Computed values

We ran r2SCAN+rVV10 on initially bare GaN(10-10), after adsorbing 4.1 HBr per nm² (0.99 nm² cell) (remark: from a provisional projection) and found that its mean Br-Ga ICOHP for added Br bonded to 1 Ga is -6.37 eV and its mean ICOBI per Br–Ga bond, added Br with 1 Ga neighbors is 0.89.